Computed values

According to HSE03, α-Ti has a computed band gap of 0.0 eV. Measurements on it find a band gap of 0 eV (a metal, no gap).
At the DFT-r2SCAN level, AlSi5Mo2Ru4 (space group I4/mmm) shows a volume of 13 Å³/atom.
At the MGGAC level, Ge2BiSbS5 (space group Cm) shows a computed band gap of 0.7 eV.
According to HSE03, Ta$_{3}$W$_{2}$V (space group P4/mmm, tetragonal) (remark: without LO-TO splitting) has a highest zone-center phonon frequency of 229 cm-1.